Calculations on single I atom on the (100) facet of CoSi terminated by both Co and Si, precovered with 5.1 I per square nanometre (1.17 nm² cell) with RPBE//rev-vdW-DF2 (remark: the same calculation in rev-vdW-DF2 missed its lab check on clean surfaces; the layer rearranges into a higher form than its reference, and a lower one may exist; the search may have missed a lower arrangement of the layer) yield an adsorption energy ΔE_ads (exothermic negative) of -0.44 eV and a change in adsorption energy relative to the clean surface (positive = weaker binding) of 1.75 eV.
Calculations on trifluoroacetylacetone (enol) adsorbed on bare monoclinic HfO2(-111) (coverage 0.76 per nm², intact) with ωB97M-V//r2SCAN+rVV10 (remark: not checked against measurements; at best metastable, as a reacted form is lower in r2SCAN+rVV10) yield an adsorbate binding energy E_b (more negative = stronger binding) of -2.51 eV.